Computed values

Crystal & Symmetry & Method & Result \\
\hline
monoclinic Hf$_3$S$_6$Sc & No. 12 & r2SCAN+rVV10 & E$_{form}$ -1.90 eV/atom \\
monoclinic S$_8$V$_5$ & No. 12 & HSE06 hybrid DFT & theoretical bandgap 0.98 eV \\